transition-state theory on r²SCAN+rVV10 run on TiN(111) surface with 1 ML of F at the lattice positions of the next N layer, reaction Ru(tmm)(CO)3 → Ru(tmm)(CO)2* + CO (Ru(tmm)(CO)3 = tricarbonyl(trimethylenemethane)ruthenium), surface cell area 0.93 nm², p = 10 Pa (remark: this method missed its lab check on sticking probabilities; a higher saddle may lie on the way) finished: Arrhenius activation energy of the surface reaction starting from the adsorbed state at 250 °C = 1.91 eV, log10 of the pre-exponential factor for the reaction from the adsorbed state in s⁻¹ at 250 °C = 14.1, log10 of the rate constant from the adsorbed state in s⁻¹ at 250 °C = -4.2, log10 of the fraction of impinging molecules that react at 250 °C = -18.1
transition-state theory on rev-vdW-DF2//r²SCAN+rVV10 run on methyl-terminated amorphous SiO2 with residual OH (2.8 Si-CH3 and 1.4 OH per nm²), a model of SiOCH, reaction Ru(tmm)(CO)3 → Ru(tmm)(CO)2* + CO (Ru(tmm)(CO)3 = tricarbonyl(trimethylenemethane)ruthenium) at a full inhibitor layer of tris(dimethylamino)(methyl)silane (bound by SiMe(NMe2)3 + H* → SiC5H15N2* + C2H7N; 0.7 per nm²), surface cell area 1.45 nm², p = 10 Pa (remark: not checked against measurements; one patch of a glass that a learned potential made; the slab may have a lower form; with estimated vibrations) finished: Arrhenius activation energy of the surface reaction starting from the adsorbed state at 250 °C = 1.92 eV, log10 of the rate constant from the adsorbed state in s⁻¹ at 250 °C = -5.4, decadic logarithm of the reverse reaction rate constant, k in s⁻¹, at 250 °C = 10.6, activation energy from the local Arrhenius slope for gaseous product desorption at 250 °C = 0.19 eV, log10 of the rate coefficient for desorption of the gaseous product in s⁻¹ at 250 °C = 12.2, log10 of the fraction of impinging molecules that react at 250 °C = -19.3
transition-state theory on r²SCAN+rVV10 run on clean (110) surface of tungsten, reaction Ru(chd)(CO)3 → Ru(chd)(CO)2* + CO* (Ru(chd)(CO)3 = tricarbonyl(1,3-cyclohexadiene)ruthenium), surface cell area 1.13 nm², p = 10 Pa (remark: this method missed its lab check on sticking probabilities) finished: Arrhenius activation energy of the surface reaction starting from the adsorbed state at 250 °C = 0.38 eV, log10 of the pre-exponential factor for the reaction from the adsorbed state in s⁻¹ at 250 °C = 13.2, log10 of the rate constant from the adsorbed state in s⁻¹ at 250 °C = 9.6, decadic logarithm of the reverse reaction rate constant, k in s⁻¹, at 250 °C = 6.1, log₁₀ of the forward reaction rate per surface site (s⁻¹) at 250 °C, back reaction ignored = 4.2
transition-state theory on HSE06-D3(BJ)//r²SCAN+rVV10 run on a-Si3N4 with 4.3 NH2/nm² and 4.3 NH/nm², reaction N-H* + Hf(NMe2)4 → N-Hf(NMe2)3* + HNMe2 (Hf(NMe2)4 = tetrakis(dimethylamido)hafnium) at a full inhibitor layer of butylamine (bound by BuNH2 → C4H11N*; 1.7 per nm²), less one molecule per cell,, surface cell area 1.16 nm², p = 10 Pa (remark: not checked against measurements; its edge-sharing tetrahedra may be unusually reactive; one patch of a glass that a learned potential made; the slab has a lower form; with estimated vibrations) finished: Arrhenius activation energy of the surface reaction starting from the adsorbed state at 250 °C = 0.37 eV, log10 of the rate constant from the adsorbed state in s⁻¹ at 250 °C = 9.5, log10 of the fraction of impinging molecules that react at 250 °C = -0.3
transition-state theory on rev-vdW-DF2//r²SCAN+rVV10 run on clean (111) surface of copper, reaction HCOOH → O2CH* + H* (by O-H scission), surface cell area 0.88 nm², p = 10 Pa (remark: this method missed its lab check on sticking probabilities) finished: Arrhenius activation energy of the surface reaction starting from the adsorbed state at 250 °C = 0.46 eV, log10 of the rate constant from the adsorbed state in s⁻¹ at 250 °C = 8.5, decadic logarithm of the reverse reaction rate constant, k in s⁻¹, at 250 °C = 5.3, log10 of the fraction of impinging molecules that react at 250 °C = -4.3
transition-state theory on rev-vdW-DF2//r²SCAN+rVV10 run on clean (0001) surface of ruthenium, reaction [C2H3O2]* + RuCp2 → C5H5* + [C2H3O2]Ru(C5H5)* (RuCp2 = bis(cyclopentadienyl)ruthenium) at a full inhibitor layer of acetic acid (bound by AcOH → C2H3O2* + ½ H2; 7.6 per nm²), surface cell area 1.57 nm², p = 10 Pa (remark: not checked against measurements; from a constrained structure, not a true saddle; with estimated vibrations) finished: Arrhenius activation energy of the surface reaction starting from the adsorbed state at 250 °C = 6.15 eV, log10 of the rate constant from the adsorbed state in s⁻¹ at 250 °C = -47.2, log10 of the fraction of impinging molecules that react at 250 °C = -61.5
transition-state theory on optB88-vdW//r²SCAN+rVV10 run on amorphous HfO2 with 6.7 OH per nm², reaction O-H* + Ru(EtCp)(NC4H4) → O-Ru(EtCp)* + pyrrole (Ru(EtCp)(NC4H4) = (ethylcyclopentadienyl)(pyrrolyl)ruthenium), 1.19 nm² cell, gas at 10 Pa (remark: r2SCAN+rVV10 missed its lab check on sticking probabilities; one patch of a glass that a learned potential made) finished: Arrhenius activation energy of the surface reaction starting from the adsorbed state at 250 °C = 1.52 eV, log10 of the rate constant from the adsorbed state in s⁻¹ at 250 °C = -2.3, decadic logarithm of the reverse reaction rate constant, k in s⁻¹, at 250 °C = 12.3, log10 of the fraction of impinging molecules that react at 250 °C = -4.4
transition-state theory on r²SCAN+rVV10 run on clean (110) surface of molybdenum, reaction MoO2(acac)2 → MoO(acac)2* + O* (MoO2(acac)2 = bis(acetylacetonato)dioxomolybdenum) at a full inhibitor layer of acetic acid (bound by AcOH → C2H3O* + O* + ½ H2; 3.9 per nm²), surface cell area 1.54 nm², p = 10 Pa (remark: not checked against measurements; with estimated vibrations) finished: Arrhenius activation energy of the surface reaction starting from the adsorbed state at 250 °C = 0.59 eV, log10 of the pre-exponential factor for the reaction from the adsorbed state in s⁻¹ at 250 °C = 13.1, log10 of the rate constant from the adsorbed state in s⁻¹ at 250 °C = 7.4, log₁₀ of the forward reaction rate per surface site (s⁻¹) at 250 °C, back reaction ignored = 4.1
transition-state theory on HSE06-D3(BJ)//r²SCAN+rVV10 run on amorphous Al2O3 with 7.2 OH per nm², reaction O-H* + MoCl5 → O-MoCl4* + HCl at a full inhibitor layer of methanesulfonic acid (bound by MeSO3H + OH* → CH3SO3* + H2O; 3.6 per nm²), less one molecule per cell,, 1.11 nm² cell, gas at 10 Pa (remark: not checked against measurements; one patch of a glass that a learned potential made; the slab has a lower form; with estimated vibrations) finished: Arrhenius activation energy of the surface reaction starting from the adsorbed state at 400 °C = 0.82 eV, log10 of the rate constant from the adsorbed state in s⁻¹ at 400 °C = 7.1, log10 of the fraction of impinging molecules that react at 400 °C = -1.8
transition-state theory on r²SCAN+rVV10 run on bare C54-phase TiSi2(001), reaction Hf(NMe2)4 → Hf(NMe2)3* + NMe2* (Hf(NMe2)4 = tetrakis(dimethylamido)hafnium) at a full inhibitor layer of bis(dimethylamino)dimethylsilane (bound by SiMe2(NMe2)2 → SiC4H12N* + C2H6N*; 1.3 per nm²), less one molecule per cell,, surface cell area 1.57 nm², p = 10 Pa (remark: not checked against measurements; the slab has a lower form; with estimated vibrations) finished: Arrhenius activation energy of the surface reaction starting from the adsorbed state at 250 °C = 0.57 eV, log10 of the pre-exponential factor for the reaction from the adsorbed state in s⁻¹ at 250 °C = 13.1, log10 of the rate constant from the adsorbed state in s⁻¹ at 250 °C = 7.6, decadic logarithm of the reverse reaction rate constant, k in s⁻¹, at 250 °C = 7.8, log₁₀ of the forward reaction rate per surface site (s⁻¹) at 250 °C, back reaction ignored = 4.1
transition-state theory on r²SCAN+rVV10 run on amorphous TiO2 with 4.1 OH per nm², reaction O-H* + TiCl4 → O-TiCl3* + HCl at a full inhibitor layer of bis(dimethylamino)dimethylsilane (bound by SiMe2(NMe2)2 + H* → SiC4H12N* + C2H7N; 2.0 per nm²), less one molecule per cell,, 1.46 nm² cell, gas at 10 Pa (remark: not checked against measurements; one patch of a glass that a learned potential made; with estimated vibrations) finished: Arrhenius activation energy of the surface reaction starting from the adsorbed state at 250 °C = 0.63 eV, log10 of the pre-exponential factor for the reaction from the adsorbed state in s⁻¹ at 250 °C = 13.1, log10 of the rate constant from the adsorbed state in s⁻¹ at 250 °C = 7.0, decadic logarithm of the reverse reaction rate constant, k in s⁻¹, at 250 °C = 7.6, activation energy from the local Arrhenius slope for gaseous product desorption at 250 °C = 0.43 eV, log10 of the pre-exponential factor for product desorption in s⁻¹ at 250 °C = 15.2
transition-state theory on r²SCAN+rVV10 run on clean (111) surface of platinum, reaction MoCl5 → MoCl4* + Cl* at a full inhibitor layer of acetic acid (bound by AcOH → C2H3O2* + ½ H2; 7.2 per nm²), surface cell area 1.67 nm², p = 10 Pa (remark: not checked against measurements; a surface atom is drawn up, over an unknown barrier; an inhibitor lifts off the surface, over an unknown barrier; an unconfirmed saddle; each molecule is taken to wait as the bound ion; includes a rearrangement of the surface; the adsorbed precursor is ionized, so this holds only at about one per cell; the inhibitors move aside, over an unknown barrier; with estimated vibrations) finished: Arrhenius activation energy of the surface reaction starting from the adsorbed state at 400 °C = 2.25 eV, log10 of the pre-exponential factor for the reaction from the adsorbed state in s⁻¹ at 400 °C = 11.9, log10 of the rate constant from the adsorbed state in s⁻¹ at 400 °C = -4.9, log₁₀ of the forward reaction rate per surface site (s⁻¹) at 400 °C, back reaction ignored = -7.2